Calculated properties

clean Y$_2$O$_3$(111) (bixbyite, space group Ia-3), surface Y atom (bonded to 5 O, and to O of the adsorbate; 1.2 Å below the adsorbate-free surface's top heavy atom; one of 2 alike) beside intact adsorbed HCOOH, coverage 0.52 per nm²; r2SCAN ΔSCF on r2SCAN+rVV10 geometries (remark: its lab check passed, but had no case like this; at best metastable, as a reacted form is lower; less sure for a transition metal in a compound); core-level Y 3d5/2 binding-energy shift (relative to the substrate's own line): 0.21 eV; initial-state part of the Y 3d5/2 shift (relative to the substrate's own line): 0.08 eV; final-state (screening) part of the Y 3d5/2 shift (relative to the substrate's own line): 0.13 eV